Simulation summary

compound; case; functional; remark; result
gas-phase ligand exchange Pt(acac)2 + Al(CH3)3 → Pt(acac)(CH3) + Al(acac)(CH3)2; acac: acetylacetonate; r2SCAN-D4//ωB97X-D3(BJ); not checked against measurements; ΔH_rxn at 298 K -47.2 kJ/mol
fragmentation of surface-bound CH2OH into surface-bound CH2 and OH on the (001) face of beta-Mo2N terminated by molybdenum and nitrogen; -; RPBE//rev-vdW-DF2; the program warned about an electronic state; activation barrier relative to the adsorbed reactant 0.57 eV
electron-attachment-induced fragmentation of vapor-phase CFClBr2 into CFBr2⁻ and neutral Cl; -; r2SCAN-D4//ωB97X-D3(BJ); not checked against measurements; reaction threshold energy from thermochemistry at 0 K 0.74 eV
gas-phase dissociative ionization e⁻ + Re(O)Me → ReO⁺ + CH3 + 2 e⁻; -; PBE0-D3(BJ)//ωB97X-D3(BJ); "not checked against measurements; a ground state's spin is unsure"; reaction threshold energy from thermochemistry at 0 K 11.71 eV
N-for-O substitution in amorphous Ga-Zn oxide with 2 Ga to every 1 Zn; O site, d(Ga–O) = 1.81, 1.88 Å and d(Zn–O) = 1.99 Å in the defect-free cell; r2SCAN; "a learned potential made the glass; not checked against measurements, and a related check on crystals missed; a single hole may be bound too weakly; one site in one model"; effective electron correlation energy (U) 0.87 eV
non-crystalline Ga-Zn oxide of metal composition Ga:Zn = 1:2; "O atom (of a hydroxyl; neighbours Zn at 1.93 Å (which has 4 O), Zn at 2.00 Å (4 O); H at 0.973 Å; 0.97 Å from the defect) at interstitial H (charge -1; as a hydroxyl; nearest metals Zn at 2.5 Å, Zn at 2.7 Å, Zn at 2.8 Å, Ga at 2.9 Å and Ga at 3.0 Å)"; LAK ΔSCF on r2SCAN geometries; "a learned potential made the glass; it may ionize in a larger cell; metals trap two of the electrons, and in HSE06 such forms are almost never as stable as charge +1; without the cell's charged background, about 0.2 eV higher per unit of positive charge"; oxygen 1s core-level binding energy minus its mean value in the film without defects 0.61 eV
low-k organosilicate glass (SiCOH) with a 2:3 CH3:Si ratio (Si27C18O45H54 supercell); one CO2 molecule, lowest-energy site in one cell, centered 2.52 Å from the nearest atom of the pristine glass, shortest contact O–H 2.55 Å; r2SCAN+rVV10; "not checked against measurements; the glass is a bond-switching model"; "ΔE_sol (free gas → dissolved state, negative if exothermic) -0.39 eV; zero-point energy (ZPE) contribution to the energy of solution 0.03 eV"
gaseous Al(NCO); name: (isocyanato)aluminium; PBE0-D3(BJ)//ωB97X-D3(BJ); "not checked against measurements; more diffuse functions might bind the anion more"; "adiabatic electron affinity 0.36 eV; E(neutral) − E(anion) at the anion's equilibrium geometry 0.45 eV"
diamond cubic Si; B–Mn complex (B(Si)–Mn(i)), charge 0, spin 2, about Cs symmetry, nucleus: B with 4 Si at 2.08 to 2.15 Å and 1 Mn at 2.25 Å, part of the defect, 2.25 Å from the atom with the most spin; PBEsol on HSE06 geometries; -; "¹¹B isotropic HFCC -3.52 MHz; A_dip(¹¹B) (A∥ = A_iso + 2A_dip) 0.63 MHz; nuclear quadrupole coupling constant of ¹¹B -0.53 MHz; net unpaired spin inside the atomic Voronoi polyhedron 0.086 electrons"
bare RuAl(110) surface; "surface Ru atom (bonded to H, 6 Al and 4 Ru; level with the adsorbate-free surface's top heavy atom; one of 2 alike) beside reacted H2S (split into S (on Al and Ru) and 2 × H (on Ru)), at a coverage of 1.00/nm²"; r2SCAN ΔSCF on r2SCAN+rVV10 geometries; "its lab check passed, but had no case like this; other products may be lower"; "Ru 3d5/2 chemical shift referenced to the substrate's own Ru 3d5/2 line -0.02 eV; Ru 3d5/2 initial-state shift vs. the substrate line 0.09 eV; ΔBE_final(Ru 3d5/2) vs. substrate peak -0.11 eV"
one Ru atom on free-standing monolayer 1H-MoSe2 with a vacancy of one Mo and three of its Se neighbours (cut from the upper face); -; RPBE on r2SCAN+rVV10 geometries; "not checked against measurements; assumes that the spin changes freely; leaving the opening costs more"; "Ea for penetration of the sheet from above, from the landing site 0.98 eV; ΔE‡ for upward passage through the sheet, relative to the landing site on the lower face 1.24 eV; Eb for penetration through the sheet, from the most stable site 1.08 eV"
gas-phase reaction AsMe2(NEtMe) → AsMe2 + NEtMe; -; a collision-limit estimate on CCSD(T)//PBE0-D3(BJ); not checked against measurements; "log10 of the upper limit to the high-pressure-limit rate constant (s⁻¹) at 200 °C -6.6; log10 of the upper limit to the high-pressure-limit rate constant (s⁻¹) at 300 °C -2.0; log10 of the upper limit to the high-pressure-limit rate constant (s⁻¹) at 400 °C 1.2"
(Al, F) co-doped rutile TiO2 with 1 Al replacing Ti and 1 F replacing O in 8 formula units; lowest-energy ordering identified, epitaxial (110) film strained biaxially by +2%, P1, parent rutile axes with a ≤ b, single-domain state at T = 0 K, strain held fixed; r2SCAN+rVV10 with PBEsol's Born charges and ε∞; "this method missed its lab check; the cell is polar, so this may be a frozen ferroelectric's response; undoped rutile TiO2 comes out much too soft"; "smallest principal static dielectric constant εs,min 70.4; median eigenvalue of the static permittivity tensor εs 134; largest principal static dielectric constant 205"
W(110) (clean surface); ordered monolayer of the thiol C12H23F3S (R-SH → RS* + ½ H2, R = 12,12,12-trifluorododecyl); BEEF-vdW on rev-vdW-DF2 geometries; this kind of calculation missed its lab check; SAM packing density with the lowest energy per adsorbate (3.54 vs 4.04 vs 4.72) 3.54 molecules/nm²
amorphous In-Ga-Zn-O (In:Ga:Zn = 3:1:2); In atom (bonded to 5 O at 2.04 to 2.21 Å), non-defective cell, melt-quench realization 3; LAK on r2SCAN geometries; "such values missed their lab check, which had only other elements; a learned potential made the glass; the sign means little, as η is near 1"; ¹¹⁵In NMR quadrupolar coupling parameter C_Q -279 MHz
Hf0.5Zr0.5O2(001) thin-film capacitor (polar Pca21 phase, NiO2-terminated LaNiO3(001) electrodes, short-circuited); 8 cation planes thick, ordered alloy, cubic perovskite LaNiO3 strained to fit the film, abrupt single-domain model, polarization counted from cubic fluorite, at the interface that the polarization points toward; r2SCAN+rVV10; "not checked against measurements; the electrode is strained by up to 6.2%; an electrode reconstructed"; "interfacial Zr–Ni contact density (Zr in the film, Ni in the electrode) 11.4 per nm²; shortest contact distance between film Zr and electrode Ni atoms 2.90 Å; average Zr–Ni contact length (Zr in the film, Ni in the electrode) 3.09 Å; interfacial Hf–La contact density (Hf in the film, La in the electrode) 3.8 per nm²; shortest contact distance between film Hf and electrode La atoms 4.09 Å; average Hf–La contact length (Hf in the film, La in the electrode) 4.09 Å"